r2SCAN+rVV10 run on BaAu2Se2 (space group C2) finished: formation energy from the elements = -0.92 eV atom⁻¹